At the PBEsol level, the band of the O-H stretch of OH bonded to Hf (one mode per cell) at the reacting site before the step O-HfCl2(OH)* + H2O → O-HfCl(OH)2* + HCl (earlier: HfCl4 binds at O-H and loses Cl as HCl, then H2O replaces the grafted group's Cl with OH, releasing HCl) on SiO₂(101) (α-cristobalite, 4.9 single silanols/nm²) (1.6 nm² supercell) (remark: not checked against measurements; rough, from few k-points) shows an in-plane IR intensity per cell (x + y) of 72 km/mol.